We ran derived from a switching path (energies and Berry phases in r2SCAN) on Mg3TeO6 (R3) and found that its ratio of the ideal switching field to the depolarizing field P/ε0 is 9.65 % and its ratio of the polar well depth to the switching barrier is 51 %.